Computed values

VCuSeTe (Pmm2) by GGA-PBE -> net magnetization 0.00 μB/atom